orthorhombic FeLaO3(120) | r²SCAN+U | surface energy per unit area: 1.32 J/m²
perovskite LaO3Sc(100) | r2SCAN | surface energy per unit area: 1.24 J/m²
monoclinic BFeMn(1-11) in C2/m | r2SCAN | surface energy per unit area: 2.72 J/m²
trigonal AlFe8Ta2Ti(0001) in P3m1 | r2SCAN | surface energy per unit area: 2.34 J/m²
monoclinic CrMnZr(100) in Pm | r2SCAN | surface energy per unit area: 1.90 J/m²
tetragonal AsCuSiZr(112) in P4/nmm | r2SCAN | surface energy per unit area: 1.40 J/m²
Ba2Sr(CO3)3 in P63mc, (11-26) surface | r2SCAN | surface energy per unit area: 0.56 J/m²
hexagonal AlC2Cr4Ge(10-11) in P-6m2 | r2SCAN | surface energy per unit area: 1.81 J/m²
trigonal Bi4SnTe7(0001) in P-3m1 | r²SCAN+rVV10 | surface energy per unit area: 0.16 J/m²
orthorhombic CoHf5(110) in Cmcm, non-spin-polarized | r2SCAN | surface energy per unit area: 1.97 J/m²
orthorhombic BiLaSn(150) in Cmcm | r²SCAN+rVV10 | surface energy per unit area: 0.92 J/m²
MnFeAl in P63/mmc, (21-30) surface | r2SCAN (remark: perhaps lowered by a distortion) | surface energy per unit area: 2.05 J/m²
anti-PbCl2-type Rb2S(001) | r2SCAN | surface energy per unit area: 0.25 J/m²
spinel Al2HgS4(311) | r2SCAN | surface energy per unit area: 0.51 J/m²
rhombohedral Cu2I6Tc(10-11) in R-3 | r2SCAN | surface energy per unit area: 0.07 J/m²
Be2TeSe in I-42d, (102) surface | r2SCAN | surface energy per unit area: 0.47 J/m²